Relaxed structures from a DFT study of P on As's site at the As core of the 90° Shockley partial in GaAs (F-43m)

They can include metastable forms and reference structures, such as a clean host or a free molecule. Learned potentials proposed many of the starting structures, and made any amorphous part.

The defect in the dipole's cell (As287Ga288P, charge -2), relaxed in r2SCAN:
576
Lattice="19.6274 -19.6999 0.0151 21.968 19.6999 -0.0305 0 0 16.0337" pbc="T T T"
Ga 22.717 -15.993 0.011
As 22.622 -13.534 0.01
Ga 17.993 -12.712 0.011
As 10.973 -10.266 0.017
As 17.965 -10.252 0.01
As 24.88 -10.226 0.004
Ga 20.285 -9.434 0.009
As 20.32 -6.977 0.012
As 27.21 -6.973 0.007
Ga 29.514 -6.169 0.021
Ga 8.594 -6.117 0.015
Ga 15.698 -6.144 0.003
Ga 22.638 -6.149 0.009
As 8.502 -3.659 0.017
As 15.826 -3.687 0
As 22.752 -3.696 0.014
As 29.568 -3.722 0.019
Ga 3.811 -2.865 0.013
Ga 18.188 -2.872 0.007
Ga 25.069 -2.857 0.001
As 18.526 -0.428 0.008
As 25.379 -0.415 0.001
Ga 1.117 0.417 0.025
Ga 20.848 0.418 -0.004
As 28.133 2.818 -0.001
As 35.44 2.82 -0.004
As 21.138 2.867 0.005
As 14.356 3.001 -0.005
Ga 30.544 3.566 0.049
Ga 16.64 3.748 0.004
Ga 23.474 3.699 0.003
Ga 37.743 3.707 -0.018
As 30.588 6.072 0.017
As 16.71 6.183 0.006
As 23.581 6.158 0.002
Ga 32.92 6.937 -0.012
Ga 19.004 6.99 -0.001
Ga 25.913 6.974 0.006
As 12.13 9.422 -0.016
As 19.023 9.437 -0.002
As 25.945 9.437 -0.002
Ga 14.428 10.214 0.018
Ga 21.32 10.263 -0.008
Ga 28.273 10.255 0.005
As 14.404 12.649 0.047
As 21.281 12.717 -0.015
As 28.246 12.722 -0.01
Ga 16.688 13.468 -0.015
Ga 23.583 13.542 -0.015
As 23.476 15.998 -0.025
Ga 18.851 16.796 -0.02
As 3.457 -0.413 0.081
Ga 7.907 0.401 0.059
Ga 31.872 -2.961 0.185
Ga 13.884 0.619 0.275
P 32.412 -0.652 0.642
Ga 11.64 0.612 1.307
As 34.622 -0.612 1.685
Ga 12.175 -6.053 1.944
As 12.238 -3.569 1.855
As 28.725 -0.458 1.935
As 10.965 2.935 1.899
Ga 8.701 7.019 1.948
As 16.98 -16.817 2.006
Ga 19.281 -15.985 2.015
As 19.166 -13.532 2.012
As 26.043 -13.501 1.992
Ga 14.458 -12.754 2.012
Ga 21.472 -12.712 2.012
As 14.459 -10.268 2.008
As 21.438 -10.257 2.011
As 28.304 -10.251 1.992
Ga 30.614 -9.499 2.002
Ga 9.812 -9.396 2.025
Ga 16.794 -9.437 2.016
Ga 23.74 -9.426 2.012
As 30.604 -7.076 2.007
As 16.835 -6.968 2.023
As 23.769 -6.976 2.012
As 9.826 -6.901 2.015
Ga 19.173 -6.155 2.018
Ga 26.076 -6.16 2.007
As 5.026 -3.669 2.025
As 19.296 -3.696 2.028
As 26.164 -3.709 2.005
Ga 35.086 -3.021 1.978
Ga 21.634 -2.86 2.016
Ga 28.472 -2.912 2.014
Ga 14.681 -2.811 1.984
As 21.921 -0.41 2.023
Ga 17.496 0.406 2.04
Ga 24.26 0.429 1.99
Ga 39.3 0.431 1.979
As 4.235 2.874 2.001
As 17.714 2.863 2.009
As 24.618 2.874 2.01
Ga 34.133 3.558 1.986
Ga 20.018 3.694 2.012
Ga 26.998 3.671 2.006
Ga 6.488 3.758 1.963
Ga 13.209 3.823 1.973
As 27.078 6.142 2.01
As 34.089 6.065 1.986
As 13.267 6.242 2.002
As 20.127 6.151 2.006
Ga 29.433 6.928 2.026
Ga 15.574 6.984 2.009
Ga 22.436 6.984 2.006
As 15.581 9.418 2.016
As 22.472 9.443 2
As 29.46 9.423 2.008
Ga 17.871 10.239 2.005
Ga 24.786 10.271 2.001
As 17.835 12.684 1.998
As 24.761 12.732 1.993
Ga 20.118 13.52 1.992
Ga 27.079 13.569 1.998
As 20.014 15.972 1.979
Ga 22.29 16.814 1.979
As 21.98 19.272 1.991
Ga 32.889 -6.296 2.091
Ga 7.346 -2.79 2.064
As 15.204 -0.4 2.066
Ga 4.652 0.426 2.069
As 31.695 2.727 2.09
As 32.845 -3.871 2.197
As 7.034 -0.336 2.206
Ga 31.024 0.324 2.296
As 11.752 -0.36 3.638
Ga 35.68 0.402 3.833
Ga 11.19 -2.75 3.916
As 38.078 -0.43 3.897
Ga 27.659 0.388 3.931
Ga 9.854 3.807 3.928
As 9.843 6.238 3.945
As 20.436 -16.823 4.019
Ga 22.727 -15.993 4.023
As 15.668 -13.548 4.012
As 22.615 -13.542 4.017
Ga 17.991 -12.722 4.014
Ga 24.906 -12.717 4.011
As 10.976 -10.268 4.023
As 17.967 -10.261 4.015
As 24.863 -10.271 4.013
Ga 27.159 -9.47 4.003
Ga 13.298 -9.393 4.005
Ga 20.286 -9.44 4.015
As 20.326 -6.983 4.017
As 27.156 -7.039 4.011
As 13.319 -6.902 3.985
Ga 29.467 -6.325 4.012
Ga 22.641 -6.15 4.014
Ga 15.676 -6.112 4.026
Ga 8.672 -6.003 4.026
As 29.453 -3.916 4.002
As 36.232 -3.759 4.001
As 22.759 -3.697 4.015
As 15.772 -3.645 4.038
As 8.699 -3.494 4.032
Ga 3.787 -2.877 4.019
Ga 18.155 -2.853 4.03
Ga 25.077 -2.87 4.008
As 3.45 -0.421 4.023
As 25.342 -0.418 4.001
Ga 1.134 0.422 4.003
As 28.14 2.823 4.03
As 35.405 2.848 3.973
As 14.28 2.871 3.962
As 21.145 2.871 4.018
As 7.57 3.001 3.993
Ga 16.579 3.677 4.007
Ga 23.479 3.706 4.012
Ga 37.742 3.69 3.97
As 16.681 6.131 4.009
As 23.591 6.168 4.01
Ga 32.931 6.934 4
Ga 12.135 7.022 4.006
Ga 18.981 6.958 4.009
Ga 25.923 6.99 4.008
As 12.127 9.447 4.011
As 19.012 9.41 4.005
As 25.967 9.461 4.003
Ga 14.439 10.195 4.027
Ga 21.309 10.247 4.005
Ga 28.3 10.298 4.003
As 21.274 12.703 3.997
As 28.306 12.785 3.996
Ga 16.685 13.49 4.002
Ga 23.574 13.531 3.995
As 23.461 15.985 3.986
Ga 18.849 16.818 3.967
As 18.499 -0.408 4.096
Ga 14.051 0.396 4.054
Ga 20.84 0.42 4.054
Ga 30.57 3.575 4.095
As 30.593 6.075 4.052
As 14.423 12.621 4.054
Ga 31.671 -3.051 4.204
Ga 8.071 0.612 4.293
As 31.157 -0.645 4.667
Ga 10.308 0.603 5.333
As 28.889 -0.614 5.788
As 34.803 -0.482 5.885
Ga 39.233 0.415 5.928
As 10.936 2.927 5.91
As 16.95 -16.827 6.012
Ga 19.261 -16 6.02
As 19.155 -13.542 6.023
As 26.04 -13.5 6.03
Ga 14.499 -12.71 6.017
Ga 21.463 -12.722 6.023
As 21.429 -10.266 6.023
As 28.306 -10.255 6.007
As 14.481 -10.239 6.006
Ga 30.609 -9.476 6.033
Ga 9.815 -9.397 6.027
Ga 16.812 -9.426 6.018
Ga 23.731 -9.437 6.016
As 30.601 -7.051 6.04
As 16.853 -6.966 6.015
As 23.757 -6.988 6.021
As 9.826 -6.904 6.028
Ga 19.188 -6.152 6.021
Ga 26.065 -6.191 6.019
Ga 12.172 -6.054 6.01
As 5.001 -3.701 6.015
As 19.317 -3.698 6.02
As 26.133 -3.745 6.022
As 12.225 -3.566 6.01
Ga 28.438 -3.015 5.994
Ga 21.657 -2.863 6.025
Ga 35.077 -2.944 5.992
Ga 7.306 -2.811 6.015
As 21.982 -0.416 6.035
Ga 24.307 0.433 6.025
As 4.23 2.879 6.017
As 17.69 2.863 6.022
As 24.618 2.881 6.02
Ga 13.227 3.718 5.976
Ga 20.01 3.685 6.019
Ga 26.98 3.69 6.01
Ga 34.223 3.673 6.022
Ga 6.494 3.76 6.023
As 20.12 6.145 6.016
As 34.148 6.143 6.002
As 13.252 6.167 5.996
As 27.075 6.156 6.016
Ga 8.705 7.009 5.968
Ga 15.555 6.951 6.013
Ga 22.433 6.975 6.014
Ga 29.422 6.964 6.03
As 15.578 9.387 6.023
As 22.468 9.434 6.009
As 29.455 9.445 6.012
Ga 17.867 10.224 6.006
Ga 24.784 10.257 6.007
As 17.838 12.671 5.996
As 24.751 12.716 5.999
Ga 20.115 13.53 5.995
Ga 27.067 13.544 5.995
As 20.006 15.988 5.978
Ga 22.286 16.827 5.985
As 21.969 19.286 5.964
Ga 32.902 -6.298 6.068
As 32.87 -3.872 6.127
Ga 14.637 -2.781 6.065
As 6.752 -0.4 6.098
Ga 4.473 0.416 6.059
Ga 17.316 0.418 6.092
As 31.9 2.806 6.112
As 14.921 -0.331 6.209
Ga 32.557 0.41 6.347
As 10.197 -0.386 7.641
Ga 10.812 -2.774 7.916
Ga 35.901 0.36 7.892
Ga 9.868 3.777 7.931
As 20.423 -16.826 8.028
Ga 22.714 -15.995 8.029
As 15.672 -13.539 8.026
As 22.618 -13.537 8.028
Ga 17.992 -12.714 8.03
Ga 24.901 -12.674 8.021
As 10.979 -10.256 8.035
As 17.966 -10.252 8.028
As 24.876 -10.231 8.022
Ga 13.311 -9.419 8.015
Ga 20.287 -9.433 8.028
Ga 27.18 -9.427 8.011
As 20.327 -6.974 8.031
As 27.201 -6.983 8.025
As 13.354 -6.944 7.993
Ga 29.507 -6.192 8.043
Ga 8.594 -6.118 8.034
Ga 15.703 -6.14 8.023
Ga 22.647 -6.147 8.03
As 36.229 -3.789 7.985
As 8.502 -3.66 8.036
As 15.833 -3.683 8.019
As 22.773 -3.688 8.032
As 29.558 -3.743 8.036
Ga 3.808 -2.865 8.03
Ga 18.195 -2.868 8.03
Ga 25.1 -2.859 8.033
As 18.54 -0.424 8.032
As 25.509 -0.418 7.965
As 38.218 -0.438 7.969
Ga 1.103 0.415 8.037
Ga 20.87 0.416 8.029
Ga 27.911 0.41 7.961
As 35.432 2.81 8.006
As 7.625 2.882 8.003
As 21.143 2.868 8.025
As 28.186 2.856 7.991
As 14.354 3.003 8.014
Ga 23.479 3.699 8.027
Ga 37.737 3.698 8.002
Ga 16.638 3.752 8.025
As 30.598 6.108 8.026
As 9.836 6.211 7.968
As 16.707 6.187 8.026
As 23.584 6.158 8.022
Ga 12.133 6.991 7.999
Ga 19.001 6.993 8.019
Ga 25.917 6.969 8.025
Ga 32.937 6.951 8.011
As 12.127 9.421 8.013
As 19.02 9.44 8.017
As 25.947 9.433 8.016
Ga 14.435 10.186 8.025
Ga 21.318 10.266 8.011
Ga 28.274 10.254 8.023
As 14.418 12.61 8.045
As 21.278 12.721 8.003
As 28.246 12.721 8.008
Ga 16.687 13.471 7.995
Ga 23.581 13.545 8.002
As 23.472 16 7.992
Ga 18.848 16.8 7.986
As 3.447 -0.414 8.094
Ga 7.907 0.4 8.078
Ga 30.59 3.622 8.07
Ga 31.876 -3.029 8.18
Ga 13.88 0.621 8.295
As 32.394 -0.634 8.569
Ga 11.638 0.613 9.326
As 34.684 -0.615 9.769
As 12.239 -3.568 9.872
As 10.964 2.935 9.917
As 16.968 -16.823 10.028
Ga 19.27 -15.989 10.034
As 19.164 -13.534 10.032
As 26.042 -13.5 10.01
Ga 14.46 -12.754 10.032
Ga 21.47 -12.712 10.031
As 14.463 -10.267 10.027
As 21.44 -10.256 10.03
As 28.301 -10.248 10.013
Ga 30.605 -9.482 10.029
Ga 9.816 -9.396 10.045
Ga 16.797 -9.435 10.035
Ga 23.743 -9.421 10.031
As 30.596 -7.058 10.044
As 16.842 -6.965 10.041
As 23.778 -6.97 10.033
As 9.827 -6.901 10.033
Ga 19.181 -6.151 10.038
Ga 12.176 -6.052 9.962
Ga 26.086 -6.149 10.031
As 5.023 -3.67 10.042
As 19.314 -3.691 10.045
As 26.191 -3.697 10.038
Ga 35.091 -3.029 10
Ga 21.659 -2.855 10.039
Ga 14.682 -2.809 10.001
As 28.788 -0.451 10.043
As 21.999 -0.409 10.029
Ga 24.379 0.415 10.01
Ga 39.272 0.422 9.995
As 4.233 2.875 10.018
As 17.714 2.867 10.027
As 24.644 2.868 10.021
Ga 34.129 3.55 10.011
Ga 20.019 3.697 10.03
Ga 27.022 3.652 10.038
Ga 6.487 3.759 9.981
Ga 13.207 3.825 9.991
As 27.091 6.129 10.022
As 34.095 6.061 10.006
As 13.266 6.243 10.023
As 20.126 6.154 10.023
Ga 8.699 7.022 9.968
Ga 15.572 6.988 10.031
Ga 22.437 6.984 10.024
As 15.578 9.421 10.041
As 22.471 9.444 10.017
As 29.462 9.424 10.026
Ga 17.867 10.246 10.021
Ga 24.786 10.27 10.018
As 17.828 12.691 10.015
As 24.759 12.732 10.01
Ga 20.111 13.526 10.008
Ga 27.078 13.568 10.015
As 20.003 15.977 9.994
Ga 22.28 16.816 9.994
As 21.962 19.273 10
Ga 32.905 -6.343 10.079
Ga 28.509 -2.902 10.056
Ga 7.343 -2.79 10.082
As 15.205 -0.399 10.082
Ga 4.644 0.425 10.084
Ga 17.496 0.409 10.056
As 31.689 2.771 10.1
Ga 29.44 6.931 10.052
As 32.876 -3.947 10.166
As 7.029 -0.336 10.222
Ga 31.063 0.369 10.329
As 11.751 -0.36 11.654
Ga 11.189 -2.75 11.932
As 38.099 -0.428 11.946
Ga 35.68 0.364 11.899
Ga 9.853 3.81 11.946
As 20.434 -16.822 12.035
Ga 22.725 -15.989 12.04
As 15.664 -13.558 12.031
As 22.62 -13.536 12.034
Ga 17.986 -12.725 12.034
Ga 24.911 -12.704 12.029
As 10.979 -10.272 12.042
As 17.968 -10.263 12.033
As 24.876 -10.254 12.032
Ga 13.298 -9.394 12.022
Ga 20.288 -9.439 12.034
Ga 27.172 -9.435 12.023
As 20.333 -6.981 12.035
As 27.187 -6.998 12.035
As 13.321 -6.903 12.002
Ga 29.486 -6.21 12.045
Ga 15.677 -6.111 12.041
Ga 22.65 -6.143 12.037
Ga 8.671 -6.004 12.043
As 36.229 -3.756 12.032
As 22.782 -3.691 12.037
As 8.698 -3.494 12.048
Ga 3.781 -2.877 12.035
Ga 18.16 -2.851 12.042
As 3.442 -0.421 12.037
As 25.433 -0.416 12.044
Ga 1.122 0.42 12.015
Ga 20.866 0.416 12.049
As 35.386 2.822 12.004
As 14.281 2.871 11.978
As 21.154 2.869 12.028
As 7.57 3.003 12.01
Ga 16.578 3.682 12.024
Ga 23.492 3.696 12.028
Ga 37.717 3.677 11.994
As 16.68 6.137 12.031
As 9.843 6.241 11.963
As 23.596 6.161 12.022
Ga 32.933 6.927 12.022
Ga 12.134 7.029 12.023
Ga 18.98 6.962 12.026
Ga 25.93 6.982 12.022
As 19.009 9.414 12.021
As 12.127 9.455 12.029
As 25.969 9.455 12.016
Ga 21.307 10.251 12.021
Ga 28.301 10.295 12.022
As 21.269 12.706 12.012
As 28.305 12.782 12.013
Ga 16.68 13.499 12.023
Ga 23.569 13.533 12.011
As 23.454 15.987 12.001
Ga 18.847 16.825 11.99
As 29.512 -3.785 12.076
As 15.775 -3.644 12.052
Ga 31.78 -2.977 12.138
Ga 25.106 -2.857 12.052
As 32.274 -0.637 12.115
As 18.515 -0.408 12.099
Ga 14.05 0.397 12.069
As 28.153 2.819 12.064
Ga 30.564 3.574 12.129
As 30.596 6.076 12.077
Ga 14.437 10.21 12.054
As 14.416 12.634 12.082
Ga 27.802 0.355 12.154
Ga 8.069 0.613 12.308
Ga 10.307 0.604 13.347
As 10.937 2.928 13.926
As 16.949 -16.831 14.031
Ga 19.259 -15.999 14.037
As 19.158 -13.541 14.04
As 26.043 -13.494 14.046
Ga 14.483 -12.726 14.033
Ga 21.466 -12.716 14.04
As 14.474 -10.251 14.022
As 21.436 -10.259 14.04
As 28.311 -10.243 14.023
Ga 30.61 -9.452 14.045
Ga 9.814 -9.4 14.043
Ga 16.805 -9.433 14.034
Ga 23.739 -9.422 14.033
As 16.849 -6.971 14.03
As 23.776 -6.971 14.041
As 9.825 -6.906 14.044
Ga 19.184 -6.155 14.035
Ga 12.171 -6.055 14.025
Ga 26.084 -6.146 14.04
As 5 -3.7 14.029
As 19.313 -3.7 14.032
As 12.225 -3.567 14.024
Ga 21.652 -2.865 14.035
Ga 35.091 -2.914 14.031
Ga 7.305 -2.811 14.031
As 34.821 -0.469 13.998
As 21.973 -0.419 14.041
Ga 24.297 0.423 14.029
Ga 39.254 0.41 13.959
As 4.231 2.881 14.032
As 17.693 2.862 14.033
As 24.622 2.875 14.037
Ga 34.182 3.624 14.043
Ga 13.228 3.718 13.991
Ga 20.013 3.683 14.028
Ga 26.987 3.693 14.043
Ga 6.495 3.764 14.038
As 20.122 6.144 14.028
As 34.133 6.109 14.024
As 13.254 6.167 14.01
As 27.074 6.158 14.035
Ga 8.707 7.018 13.983
Ga 15.554 6.961 14.035
Ga 22.436 6.972 14.025
As 22.468 9.432 14.022
As 29.455 9.44 14.033
Ga 17.866 10.227 14.025
Ga 24.784 10.255 14.02
As 17.834 12.671 14.016
As 24.75 12.715 14.013
Ga 20.112 13.531 14.015
Ga 27.066 13.545 14.011
As 20.004 15.986 14
Ga 22.284 16.825 14.006
As 21.984 19.286 13.994
As 30.607 -7.023 14.053
Ga 32.899 -6.242 14.098
As 26.193 -3.703 14.056
Ga 14.637 -2.782 14.078
Ga 28.476 -2.798 14.058
As 29.081 -0.453 14.059
As 6.75 -0.4 14.112
Ga 4.471 0.417 14.072
Ga 17.319 0.416 14.096
As 31.857 2.733 14.14
Ga 29.422 6.957 14.054
As 15.574 9.401 14.05
As 32.868 -3.817 14.151
As 14.924 -0.332 14.22
Ga 32.393 0.282 14.352
As 10.197 -0.385 15.656
Ga 10.812 -2.774 15.931
Ga 27.741 0.356 15.885
Ga 35.953 0.39 15.92
Ga 9.869 3.778 15.946
As 20.428 -16.824 16.043
As 15.673 -13.534 16.041
Ga 24.904 -12.669 16.037
Ga 13.304 -9.426 16.029
Ga 27.184 -9.417 16.027
As 13.349 -6.949 16.008
As 36.233 -3.796 16.012
As 38.247 -0.44 16.011
As 7.626 2.884 16.018
As 9.838 6.212 15.981
Ga 12.136 6.992 16.01
